First-principles data

| formula | system | functional | remark | result |
|---|---|---|---|---|
| α-cristobalite SiO2(101) with a single-silanol density of 4.9 nm⁻² | band of the Si-O stretch of O bonded to Hf and Si (mixed with the Hf-O stretch of O bonded to Hf and Si; one mode per cell) at the reacting site after the step O-H* + Hf(MeCp)2Me(OMe) → O-Hf(MeCp)Me(OMe)* + MeCpH, cell area 1.6 nm² | DFT (PBEsol) | not checked against measurements; the product may have lower forms | IR intensity per cell from the dynamic dipole normal to the surface 420 km/mol |
| Si(100)-(2×1)-H phase with all dimers doubly occupied as H–Si–Si–H | band of the bend of BH bonded to B and Si (mixed with the torsion of BH2 bonded to B; wag of BH2 bonded to B; the lower in wavenumber of 2 such; one mode per cell) at the reacting site after the step Si-H* + B2H6 → Si-B2H5* + H2, cell area 1.2 nm² | DFT (PBEsol) | not checked against measurements; the product may have lower forms; rough, from few k-points | integrated IR absorption intensity per cell, summed over both in-plane polarisations 0.4 km/mol |